Computed values

r²SCAN predicts that the v_Nb⁰ defect (next to 5 Ge and 5 Pt) in NbPtGe (P2₁/m) (36-atom cell) has a mean outward shift of the defect site's first shell of neighbours of -0.061 Å and a largest shift of a host atom of 0.448 Å.